According to r²SCAN, Nb5Ge3C (#193) has a mean Bader charge (Nb) of 1.07 e, a mean Bader charge (Ge) of -1.20 e and a mean Bader charge (C) of -1.72 e.
According to r²SCAN, SnNb(PO4)3 (#161) has a field gradient Vzz (Sn) of 1.05 ×10²¹ V/m², a field gradient's asymmetry (Sn) of 0.00, a field gradient Vzz (Nb) of 1.03 ×10²¹ V/m², a field gradient's asymmetry (Nb) of 0.00, a quadrupole coupling size (Nb) of 7.96 MHz and a highest NQR line (Nb) of 1.33 MHz.
According to r²SCAN, Ba3Pd2Au4 (C2/m) has a states at Fermi level with spin-orbit coupling of 0.34 per eV per atom.
At the HSE level, C4H16Cl4CuN2O2 (#15) shows a calculated band gap of 2.87 eV.